Calculated properties

1. amorphous InGaZnO4 of low density (4.75 g/cm³), Ga atom (bonded to 5 O; to 4 O without the defect; 2.81 Å from the defect) at an O vacancy holding two H (charge +2; as one H on metal and a hydroxyl; the missing O was bonded to 1 Ga and 2 Zn; nearest metals Ga at 1.8 Å, Zn at 2.5 Å, Zn at 2.8 Å, In at 3.1 Å and Ga at 3.7 Å): LAK on r2SCAN geometries (remark: such values missed their lab check; a learned potential made the glass; the sign means little, as η is near 1) C_Q (e²qQ/h) of ⁷¹Ga -23.2 MHz
2. In4NiSr [Cmcm], r2SCAN structure, axes a < c < b: r2SCAN with spin–orbit coupling ballistic-limit conductance per cross-sectional area, current crossing the (111) plane 0.512 ×10¹⁵ S/m²
3. tetragonal (P42/nmc) HfO2 with Ta on 3.12% of the cation sites and N on 1.56% of the anion sites, stress-free, one quasi-random Hf31TaO63N cell: r2SCAN+rVV10 (remark: the tetragonal cell is distorted, and is tetragonal only on average) effective coordination number of N 3.2, mean bond distance of N to its bonded neighbours 2.066 angstrom
4. amorphous GaZnO_x (Ga/Zn = 1/5), Ga atom (neighbours O at 1.78, 1.89, 1.89 and 1.90 Å; nearest metal Zn at 2.79 Å; 4.5 Å from the defect) at an O vacancy holding one H (charge 0; as H on metal; the missing O was bonded to 5 Zn; nearest metals Zn at 2.0 Å, Zn at 2.2 Å, Zn at 2.2 Å, Zn at 2.4 Å and Zn at 2.4 Å): r²SCAN (remark: not checked against measurements; a learned potential made the glass; it may ionize in a larger cell; this method's Ga and In couplings were 30 to 70% too small in two measured radicals; the isotropic part lacks core polarization; this form is never the stable one in HSE06) isotropic hyperfine coupling a_iso of gallium-69 161 MHz, gallium-69 principal hyperfine value of least magnitude 157 MHz, intermediate-magnitude ⁶⁹Ga A-tensor principal component 157 MHz, ⁶⁹Ga hyperfine principal value (largest in magnitude) 169 MHz
5. the reaction SiHCl2* → SiHCl* + Cl* on Si-terminated NiSi2(111): harmonic transition-state theory on rev-vdW-DF2 (remark: this method missed its lab check on barriers) log10 k_fwd (s⁻¹) at 200 °C 4.9, log10 k_fwd (s⁻¹) at 300 °C 6.2, log10 k_fwd (s⁻¹) at 400 °C 7.1, base-10 logarithm of the per-site reverse rate constant in s⁻¹ at 300 °C and unit coverages 5.6
6. a bilayer of H-MoSTe (Te-Mo-S from the bottom) on WSe2 in AbA CaC stacking, sites lettered from the bottom, anions in capitals, strained to a common lattice: LDA (remark: not checked against measurements) VB edge position relative to E_vac on the upper side -6.167 eV, CBM energy referenced to the top-surface vacuum level -5.156 eV
7. hydroxylated (101) face of α-cristobalite SiO2 with 4.9 OH nm⁻² present as single silanols, band of the antisymmetric deformation of CH3 bonded to Ga (4 modes per cell) at the reacting site after the step O-H* + GaMe3 → O-GaMe2* + CH4, 1.6 nm² cell: r2SCAN+rVV10 (remark: such values missed their lab check in r2SCAN+rVV10; the product may have lower forms) min. harmonic freq. in the band 1440 cm^-1, harmonic wavenumber of the highest mode in the band 1454 cm^-1
8. polar o-phase of HfO2 (Pca2₁), (111) film at +3% biaxial strain, uniform polarization reversal with the polar and spacer layers swapping roles: r²SCAN (remark: the same calculation in r2SCAN+rVV10 missed its lab check; real films switch at far lower fields) intrinsic E_c from the steepest slope of the path (forward) 12.7 MV/cm, intrinsic E_c from the steepest slope of the path (backward) 13.0 MV/cm
9. Ru(0001)-p(2×2)-O (θ = 1/4, hcp sites), surface Ru atom (bonded to 9 Ru, and to Cl of the adsorbate; 1.2 Å below the adsorbate-free surface's top heavy atom; one of 2 alike) beside the adsorbed product of the step TiCl4 → TiCl3* + Cl*, coverage 0.99 per nm²: r2SCAN+rVV10 (remark: the product may have lower forms) minimum bond distance r_min(Ru–Ru) 2.58 angstrom, max. Ru-Ru bond distance 2.73 angstrom, d(Ru–Cl_ads) 2.44 angstrom
10. Al2O3 on (0001) Al0.25Ga0.75N, Al atom (bonded to 3 N at 1.88 to 1.91 Å; 1.9 Å from the defect's centre; 6.0 Å into the Al0.25Ga0.75N from the interface at the Ga face (0001) of Al0.25Ga0.75N) at an N vacancy (charge 0; spin moment 1 μB; 6.1 Å into the Al0.25Ga0.75N from the interface at the N face (000-1) of Al0.25Ga0.75N) in a stack: PBEsol ΔSCF on HSE06 geometries (remark: atoms' shifts narrowly missed their lab check; one small model of the interface; the glass has partly ordered; the frozen core made Al's shifts 12% off in test molecules) initial-state component of the Al 2p CLS vs. the same atom in the defect-free cell 0.70 eV
11. amorphous In-Ga-Zn oxide (In:Ga:Zn = 2:1:1), O atom (bonded to 3 Ga and 1 Zn; to 2 Ga and 1 Zn without the defect; 2.48 Å from the defect) at an O vacancy holding two H (charge 0; as two H on metals; the missing O was bonded to 1 In, 1 Ga and 2 Zn; nearest metals In at 1.9 Å, Ga at 2.0 Å, Zn at 2.1 Å, Zn at 2.2 Å and Zn at 3.6 Å): r²SCAN (remark: not checked against measurements; a learned potential made the glass; with the core hole its sign may differ) O 1s XPS binding energy shift (initial-state approximation) referenced to the mean of all O sites in the defect-free film 0.75 eV, initial-state oxygen 1s core-electron binding energy minus that of the same atom without the defect 0.17 eV
12. non-crystalline In–Ga–Zn oxide with [In]:[Ga]:[Zn] = 2:2:1, O atom (bonded to 2 In and 1 Ga at 1.91 to 2.10 Å), defect-free, quenched sample 7: HSE06 on r2SCAN geometries (remark: such values missed their lab check; a learned potential made the glass) ¹⁷O QCC (C_Q) 5.33 MHz